First-principles data

Formula	Case	Method	Remark	Result
the reaction Cu(acac)2* → Cu(acac)* + acac* on Al-terminated θ-CuAl2(001) precovered with 15.9 Al per nm²	1.83 nm² cell, acac: acetylacetonate	harmonic transition-state theory on optB88-vdW//rev-vdW-DF2	the same calculation in rev-vdW-DF2 missed its lab check on clean surfaces' barriers; a bond is so stretched that an adsorbate may be little more than its pieces; an adsorbed state may be short-lived; it may split as it lands; the saddle is mainly another motion than the bond's breaking; may be too fast, as any rise to the separated fragments isn't counted	log10 of the forward rate constant in s⁻¹ (200 °C) 12.3; log10 of the forward rate constant in s⁻¹ (300 °C) 12.3; log10 of the forward rate constant in s⁻¹ (400 °C) 12.3
baddeleyite-type HfO2	(Al_Hf–F_O) defect complex, charge +1, spin 1/2, on the O site with 3 Hf at a mean 2.08 Å, about C1 symmetry, nucleus: Hf with 6 O at 2.02 to 2.23 Å and 1 F at 2.21 Å, 2.19 Å from the atom with the most spin	hybrid DFT (HSE06)	a lower, rearranged state exists	net spin on the atom (in its Voronoi cell) -0.005 electrons; net d spin on the atom (in its PAW sphere) -0.006 electrons
bare Ru(0001) slab	HfI4 adsorbed on a full inhibitor layer of acetic acid (bound by AcOH → C2H3O2* + ½ H2; 7.6 per nm²), 1.57 nm² cell	optB88-vdW//r2SCAN+rVV10	not checked against measurements	molecular adsorption energy (negative if bound) -0.62 eV
gas-phase dissociative electron attachment e⁻ + TaCl4(OSiMe3) → TaCl3(OSiMe3)⁻ + Cl	-	ωB97M-V//ωB97X-D3(BJ)	not checked against measurements; far from the other functionals; spin-contaminated	thermochemical threshold energy at 0 K 2.20 eV
N2H4* → NH2NH* + H* on Rh(111) precovered with 2.0 CH2CHCH2/nm²	1.01 nm² cell	harmonic transition-state theory on optB88-vdW//rev-vdW-DF2	the same calculation in rev-vdW-DF2 missed its lab check on clean surfaces' barriers	log10 of the forward rate constant in s⁻¹ (200 °C) 5.8; log10 of the forward rate constant in s⁻¹ (300 °C) 6.8; log10 of the forward rate constant in s⁻¹ (400 °C) 7.6; log10 of the backward rate constant in s⁻¹ (300 °C, per site at unit coverages) 3.8
an adlayer of tmeda on Co/Si-terminated CoSi(100)	1.56 nm² cell, tmeda: tetramethylethylenediamine	r2SCAN+rVV10//rev-vdW-DF2	not checked against measurements; lies above a mixture of thinner and denser layers in rev-vdW-DF2; the slab's lower magnetic state isn't used	mean adsorption energy per adsorbate (negative if bound) (1.9 per nm²) -1.65 eV
gaseous AsO2	name: arsenic dioxide	ωB97M-V//ωB97X-D3(BJ)	-	change in the anion's energy on relaxing from the neutral's geometry -0.23 eV
gas-phase reaction GeCl3(Me-amd) → GeCl3 + Me-amd	Me-amd: N,N'-dimethylacetamidinato	a collision-limit estimate on r2SCAN-D4//PBE0-D3(BJ)	not checked against measurements	log10 of an upper bound on the high-pressure rate constant in s⁻¹ (200 °C) -12.4; log10 of an upper bound on the high-pressure rate constant in s⁻¹ (300 °C) -6.7; log10 of an upper bound on the high-pressure rate constant in s⁻¹ (400 °C) -2.7